DFT results

When a surface O atom (bonded to H and Si, and to Si of the adsorbate; 0.5 Å below the adsorbate-free surface's top heavy atom) beside intact adsorbed SiH2 on amorphous SiO2 with 4.1 OH per nm² (coverage 0.69 per nm²) is calculated with r2SCAN ΔSCF on r2SCAN+rVV10 geometries (remark: its lab check passed, but had no case like this; one small patch, and a learned potential made the glass; the surface is metastable, as it has a lower form; at best metastable, as a reacted form is lower), the O 1s core ionization energy (relative to the vacuum level of the surface with no adsorbate, calibrated using one experimental peak) is 540.29 eV, the O 1s chemical shift referenced to the substrate's own O 1s line is 2.08 eV, the initial-state contribution to the O 1s core-level shift relative to the substrate peak is 1.74 eV and the O 1s final-state shift vs. the substrate line is 0.34 eV. When an O atom (in C3H7AlO; bonded to C and Al) of the adsorbed product of the step O-H* + O-AlMe(OiPr)* → (O)2Al(OiPr)* + CH4 (earlier: AlMe2(OiPr) monomer binds at O-H and loses Me as CH4) on hydroxylated (0001) surface of α-Al2O3 with a bridging OH density of 15.3 nm⁻² (coverage 0.73 × 10¹⁴ cm⁻²) is calculated with PBEsol ΔSCF on r2SCAN+rVV10 geometries (remark: its lab check passed, but had no case like this; the product may have lower forms), the O 1s core ionization energy (relative to the vacuum level of the surface with no adsorbate, calibrated using one experimental peak) is 535.49 eV and the O 1s chemical shift referenced to the substrate's own O 1s line is 1.14 eV. We ran PBEsol ΔSCF on r2SCAN+rVV10 geometries on an O atom (bonded to Mo) of intact adsorbed MoOCl4 on hydroxylated monoclinic HfO2(-111), with 2.3 terminal OH and 2.3 bridging OH per nm² (coverage 0.76 per nm²) (remark: its lab check passed, but had no case like this; partly dissociated, with a bond stretched by over 18%; a bond of the surface opens; less sure, as electrons probably drifted into a level that the hole pulls down) and found that its O 1s core ionization energy (relative to the vacuum level of the surface with no adsorbate, calibrated using one experimental peak) is 536.69 eV and its O 1s chemical shift referenced to the substrate's own O 1s line is 1.34 eV.